- Ge2Si in I-4m2: r2SCAN meta-GGA a-axis length 3.952 Å, lattice constant c 16.74 Å
- Ge7Si in P3m1, Si-site Mn, 1 in 4: DFT (PBEsol) a-axis length 3.999 Å, lattice constant c 13.05 Å, average of the 4 shortest interatomic distances from the doping site 2.406 Å, relative change in mean atomic volume 0.260 %
- BiSbSe3 in R3m, Cd substituting for Bi, under -0.5% of biaxial strain in the (0001) plane, 25% Cd: PBE+D3(BJ) a-axis length 4.065 Å, lattice constant c 27.90 Å, average of the 6 shortest interatomic distances from the doping site 2.874 Å, relative change in mean atomic volume -1.716 %
- pyrite FeS2 in Pa-3, Co substituting for Fe, 1 in 8: DFT (PBE) a-axis length 5.407 Å, average of the 6 shortest interatomic distances from the doping site 2.276 Å, relative change in mean atomic volume 0.110 %
- TaMnSe2Te2 in P-6m2, Mn-site Mg, 1 in 4: rVV10 (remark: not the ground state) a-axis length 3.565 Å, lattice constant c 13.51 Å, average of the 6 shortest interatomic distances from the doping site 2.861 Å, relative change in mean atomic volume 1.737 %
- In4GaP2As3 in R3m: DFT (PBEsol) a-axis length 4.187 Å, lattice constant c 51.41 Å, mass density 5.206 g/cm³, mean nearest-neighbor separation 2.543 Å, closest atom–atom distance 2.453 Å
- C54 TiSi2 in Fddd, Al substituting for Si, under +1% of biaxial strain in the (001) plane, 1 in 24: DFT (PBE) a-axis length 4.854 Å, b-axis lattice constant 8.350 Å, lattice constant c 8.578 Å, average of the 10 shortest interatomic distances from the doping site 2.720 Å, relative change in mean atomic volume 0.411 %
- HfNi2Si2 (hafnium nickel silicide) in I4/mmm: DFT (PBE) a-axis length 3.753 Å, lattice constant c 9.686 Å
- Mo-Co compound MoCo2 in Fd-3m: DFT (PBEsol) a-axis length 6.527 Å
- W2Ta2Se7Te in P1, Se-site I (site 6 of 7), 1 in 14: r2SCAN+D3(BJ) a-axis length 3.412 Å, b-axis lattice constant 5.903 Å, average of the 3 shortest interatomic distances from the doping site 2.785 Å, relative change in mean atomic volume 1.460 %
- TaTi3Si4 in Pmmm: r2SCAN meta-GGA a-axis length 3.580 Å, b-axis lattice constant 4.377 Å, lattice constant c 7.551 Å
- TiTaNbC3 in I4mm: DFT (PBE) a-axis length 3.139 Å, lattice constant c 13.29 Å, mass density 9.071 g/cm³, mean nearest-neighbor separation 2.179 Å, closest atom–atom distance 2.168 Å
- InAlO3 (indium aluminum oxide) in R32, In-site Pb, 1 in 8: DFT (PBE) a-axis length 5.276 Å, lattice constant c 13.79 Å, average of the 6 shortest interatomic distances from the doping site 2.352 Å, relative change in mean atomic volume 1.575 %
- In2SeS in P-3m1: PBE+D3(BJ) a-axis length 3.964 Å, lattice constant c 16.42 Å, mass density 5.065 g/cm³, mean nearest-neighbor separation 2.600 Å, average interlayer spacing 8.210 Å
- Al2NP in P-4m2: r2SCAN meta-GGA a-axis length 3.526 Å, lattice constant c 9.433 Å, mass density 2.802 g/cm³, mean nearest-neighbor separation 2.092 Å, closest atom–atom distance 1.954 Å
- ThCN in C2/m, Th-site Zr, 1 in 8: r2SCAN meta-GGA a-axis length 6.927 Å, b-axis lattice constant 3.921 Å, lattice constant c 7.239 Å, average of the 4 shortest interatomic distances from the doping site 2.216 Å, relative change in mean atomic volume -3.231 %
- PdSeS in Pca2_1, S-site Sb, 1 in 8: DFT (PBEsol) a-axis length 7.003 Å, b-axis lattice constant 5.807 Å, lattice constant c 5.732 Å, average of the 3 shortest interatomic distances from the doping site 2.575 Å, relative change in mean atomic volume -3.652 %
- SnZrS2Se2, sheet: DFT (PBEsol) a-axis length 3.687 Å, b-axis lattice constant 6.545 Å, mean nearest-neighbor separation 2.605 Å, thickness between the outermost atoms 3.226 Å, average nearest-neighbor distance around Zr (CN = 6) 2.612 Å
- 6H-SiC in P6_3mc, C-site N (site 2 of 3), 1 in 24: DFT (PBEsol) a-axis length 3.077 Å, lattice constant c 15.08 Å, average of the 4 shortest interatomic distances from the doping site 1.916 Å, relative change in mean atomic volume -0.466 %
- Sr3Sn2O7 in Cmcm, Sb substituting for Sn, 1 in 4: r2SCAN meta-GGA a-axis length 20.67 Å, b-axis lattice constant 5.850 Å, lattice constant c 5.766 Å, average of the 6 shortest interatomic distances from the doping site 2.053 Å, relative change in mean atomic volume 1.740 %
- Ag2GaAlSe4 in I-4, Hg substituting for Ga, 1 in 4: DFT (PBEsol) a-axis length 5.900 Å, lattice constant c 11.31 Å, average of the 4 shortest interatomic distances from the doping site 2.629 Å, relative change in mean atomic volume 1.301 %
- CaCl2-type GeO2 in Pnnm, under -1% of biaxial strain in the (100) plane: DFT (PBEsol) a-axis length 4.386 Å, b-axis lattice constant 4.499 Å, lattice constant c 2.857 Å
- RbZn4As3 in P4/mmm, Ca substituting for Rb, 1 in 4: DFT (PBE) a-axis length 4.255 Å, lattice constant c 10.24 Å, average of the 20 shortest interatomic distances from the doping site 4.030 Å, relative change in mean atomic volume -0.677 %
- MgHg4S5 (magnesium mercury sulfide) in I-4m2, S-site P (site 2 of 3), 20% P: DFT (PBEsol) a-axis length 4.073 Å, lattice constant c 29.71 Å, average of the 4 shortest interatomic distances from the doping site 2.494 Å, relative change in mean atomic volume -0.941 %
- TaMoSe3Te in P3m1, I substituting for Te, 1 in 4: PBE+D3(BJ) a-axis length 3.402 Å, lattice constant c 12.95 Å, average of the 3 shortest interatomic distances from the doping site 2.815 Å, relative change in mean atomic volume 0.486 %
- SnC (tin carbide), two-dimensional structure: DFT (PBEsol) a-axis length 3.559 Å, mean nearest-neighbor separation 2.055 Å, thickness between the outermost atoms 0.000 Å, average nearest-neighbor distance around Sn (CN = 3) 2.055 Å
- TiO2 (titanium oxide) in I4/mmm: DFT-LDA a-axis length 8.579 Å, lattice constant c 3.743 Å
- Nb3TiO8 (niobium titanium oxide) in Cmmm: DFT (PBE) a-axis length 6.818 Å, b-axis lattice constant 6.909 Å, lattice constant c 5.947 Å, mass density 5.390 g/cm³, mean nearest-neighbor separation 2.011 Å, closest atom–atom distance 1.964 Å
- CdZnSe2 (cadmium zinc selenide) in Cm: DFT (PBEsol) a-axis length 15.28 Å, b-axis lattice constant 4.121 Å, lattice constant c 7.184 Å, mass density 5.560 g/cm³, mean nearest-neighbor separation 2.490 Å, conventional unit-cell parameter β 117.5 °
- Au2P3 (gold phosphide) in C2/m, Au-site Pd (2-fold site), 1 in 12: r2SCAN meta-GGA a-axis length 5.881 Å, b-axis lattice constant 14.53 Å, lattice constant c 4.662 Å, average of the 2 shortest interatomic distances from the doping site 2.319 Å, relative change in mean atomic volume -1.886 %
- HfO2 (hafnium oxide), (001) slab, about 13 Å thick: DFT (PBE) a-axis length 4.006 Å, mean nearest-neighbor separation 2.067 Å, thickness between the outermost atoms 11.58 Å
- A15 CoV3: DFT (PBEsol) a-axis length 4.586 Å [measured: a = 4.676 Å (A15)]